Computed values

amorphous SiO<sub>2</sub> with 4.1×10¹⁴ OH/cm², GaCl3 adsorbed, 1.45 nm² supercell
functional: transition-state theory on optB88-vdW//r2SCAN+rVV10
remark: not checked against measurements; one patch of a glass that a learned potential made; the slab has a lower form
Arrhenius activation energy of molecular desorption (250 °C): 1.17 eV
log10 of the rate constant of molecular desorption in s⁻¹ (150 °C): 3.0
log10 of the rate constant of molecular desorption in s⁻¹ (250 °C): 5.7
log10 of the rate constant of molecular desorption in s⁻¹ (350 °C): 7.5
log10 of the rate constant of molecular desorption in s⁻¹ (450 °C): 8.8

bare Ru(0001), bis(ethylcyclopentadienyl)ruthenium adsorbed on a full inhibitor layer of benzenethiol (bound by PhSH → C6H5* + S* + ½ H2; 1.9 per nm²), 1.57 nm² cell
functional: transition-state theory on r2SCAN+rVV10
remark: not checked against measurements; with estimated vibrations
Arrhenius activation energy of molecular desorption (250 °C): 0.80 eV
log10 of the prefactor of molecular desorption in s⁻¹ (250 °C): 18.2
log10 of the rate constant of molecular desorption in s⁻¹ (150 °C): 8.7
log10 of the rate constant of molecular desorption in s⁻¹ (250 °C): 10.5
log10 of the rate constant of molecular desorption in s⁻¹ (350 °C): 11.7

amorphous Si3N4 with 4.3 NH2 and 4.3 NH per nm², tetrakis(dimethylamido)hafnium adsorbed on a full inhibitor layer of 1,2,4-triazole (bound by triazole + NH2* → C2H2N3* + NH3; 3.4 per nm²), 1.16 nm² cell
functional: transition-state theory on r2SCAN+rVV10
remark: not checked against measurements; one patch of a glass that a learned potential made; the slab has a lower form; with estimated vibrations
Arrhenius activation energy of molecular desorption (250 °C): 1.12 eV
log10 of the prefactor of molecular desorption in s⁻¹ (250 °C): 23.6
log10 of the rate constant of molecular desorption in s⁻¹ (150 °C): 10.3
log10 of the rate constant of molecular desorption in s⁻¹ (250 °C): 12.9

amorphous Al<sub>2</sub>O<sub>3</sub> with 7.2×10¹⁴ OH/cm², 1,3-diisopropylimidazol-2-ylidene adsorbed, 2.22 nm² supercell
functional: transition-state theory on rev-vdW-DF2//r2SCAN+rVV10
remark: not checked against measurements; one patch of a glass that a learned potential made; the slab has a lower form
Arrhenius activation energy of molecular desorption (250 °C): 1.83 eV
log10 of the rate constant of molecular desorption in s⁻¹ (150 °C): -2.9
log10 of the rate constant of molecular desorption in s⁻¹ (250 °C): 1.3
log10 of the rate constant of molecular desorption in s⁻¹ (350 °C): 4.2
log10 of the rate constant of molecular desorption in s⁻¹ (450 °C): 6.2

amorphous HfO<sub>2</sub> with 6.7×10¹⁴ OH/cm², dichlorobis(cyclopentadienyl)hafnium adsorbed on a full inhibitor layer of acetic acid (bound by AcOH + OH* → C2H3O2* + H2O; 6.7 per nm²), less one molecule per cell,, 1.19 nm² supercell
functional: transition-state theory on r2SCAN+rVV10
remark: not checked against measurements; a better pose may have been missed; one patch of a glass that a learned potential made; with estimated vibrations
Arrhenius activation energy of molecular desorption (250 °C): 0.65 eV
log10 of the prefactor of molecular desorption in s⁻¹ (250 °C): 17.6
log10 of the rate constant of molecular desorption in s⁻¹ (150 °C): 9.9
log10 of the rate constant of molecular desorption in s⁻¹ (250 °C): 11.4
log10 of the rate constant of molecular desorption in s⁻¹ (350 °C): 12.4

bare Mo(110), bis(ethylbenzene)molybdenum adsorbed, 1.12 nm² cell
functional: transition-state theory on optB88-vdW//r2SCAN+rVV10
remark: not checked against measurements; a structure isn't fully relaxed; crowded by its periodic images; the adsorbed molecule has a nearly broken bond
Arrhenius activation energy of molecular desorption (250 °C): 3.45 eV
log10 of the rate constant of molecular desorption in s⁻¹ (150 °C): -21.2
log10 of the rate constant of molecular desorption in s⁻¹ (250 °C): -13.3
log10 of the rate constant of molecular desorption in s⁻¹ (350 °C): -8.0
log10 of the rate constant of molecular desorption in s⁻¹ (450 °C): -4.2

clean W(110), MoF6 adsorbed on a full inhibitor layer of trimethoxy(propyl)silane (bound by Si(nPr)(OMe)3 → SiC5H13O2* + CH2O* + ½ H2; 2.0 per nm²), 1.48 nm² supercell
functional: transition-state theory on rev-vdW-DF2//r2SCAN+rVV10
remark: not checked against measurements; the adsorbed precursor is ionized, so this holds only at about one per cell; with estimated vibrations
Arrhenius activation energy of molecular desorption (400 °C): 1.76 eV
log10 of the rate constant of molecular desorption in s⁻¹ (250 °C): -1.6
log10 of the rate constant of molecular desorption in s⁻¹ (400 °C): 2.2
log10 of the rate constant of molecular desorption in s⁻¹ (550 °C): 4.6

TiN (100), bare, tricarbonyl(trimethylenemethane)ruthenium adsorbed on a full inhibitor layer of thiophene (bound by thiophene → C4H3S* + ½ H2; 3.9 per nm²), less one molecule per cell,, 1.78 nm² supercell
functional: transition-state theory on optB88-vdW//r2SCAN+rVV10
remark: not checked against measurements; with estimated vibrations
Arrhenius activation energy of molecular desorption (250 °C): 1.29 eV
log10 of the rate constant of molecular desorption in s⁻¹ (150 °C): 2.1
log10 of the rate constant of molecular desorption in s⁻¹ (250 °C): 5.0
log10 of the rate constant of molecular desorption in s⁻¹ (350 °C): 7.0